{"formula": "YAlTaNbO₈", "sg": "P2, No. 3", "xc": "MACE-MPA-0 (machine-learned potential)", "remark": "doubtful: the cell and its end members may not have kept one structure", "energy of mixing from Y2TaNbO8 and Al2TaNbO8 in the P2 structure [meV/atom]": 59.39}